When gaseous BH3(PH3) (name: trihydrido(phosphine)boron) is calculated with ωB97X-D3(BJ), the ZPVE is 1.560 eV, the smallest harmonic wavenumber is 243 cm⁻¹ and the highest vibrational frequency in the harmonic approximation is 2548 cm⁻¹.
We ran ωB97X-D3(BJ) on gaseous BeI2 (name: beryllium diiodide) and found that its ZPVE is 0.089 eV.
When gaseous YCl3(NCMe) (name: (acetonitrile)trichloroyttrium) is calculated with ωB97X-D3(BJ), the ZPVE is 1.369 eV.
We ran ωB97X-D3(BJ) on gaseous ReO3H⁺ (doublet, rearranged, cation of: hydridotrioxorhenium) and found that its ZPVE is 0.526 eV, its smallest harmonic wavenumber is 148 cm⁻¹ and its highest vibrational frequency in the harmonic approximation is 3781 cm⁻¹.
We ran ωB97X-D3(BJ) on gaseous AsH2(iPr)⁺ (doublet, cation of: isopropylarsine) and found that its ZPVE is 2.988 eV.
We ran ωB97X-D3(BJ) on gaseous Rh(O2CH)3 (name: tris(formato)rhodium) and found that its ZPVE is 2.041 eV.
We ran ωB97X-D3(BJ) on gaseous Ti(NMe2)2 (name: bis(dimethylamido)titanium) and found that its ZPVE is 4.431 eV.
When gaseous Ta(NtBu)(NH2)3 (name: triamido(tert-butylimido)tantalum) is calculated with ωB97X-D3(BJ), the ZPVE is 5.491 eV.
When gaseous InMe(AsH3)⁺ (doublet, cation of: (arsine)(methyl)indium) is calculated with ωB97X-D3(BJ), the ZPVE is 1.618 eV.
We ran ωB97X-D3(BJ) on gaseous SnH2(NH3)⁺ (doublet, cation of: amminedihydridotin) and found that its ZPVE is 1.408 eV, its smallest harmonic wavenumber is 84 cm⁻¹ and its highest vibrational frequency in the harmonic approximation is 3564 cm⁻¹.
We ran ωB97X-D3(BJ) on gaseous TaHF3⁺ (singlet, cation of: trifluorohydridotantalum) and found that its ZPVE is 0.387 eV, its smallest harmonic wavenumber is 158 cm⁻¹ and its highest vibrational frequency in the harmonic approximation is 2068 cm⁻¹.
When gaseous Ir(EtCp)2 (name: bis(ethylcyclopentadienyl)iridium) is calculated with ωB97X-D3(BJ), the ZPVE is 7.660 eV.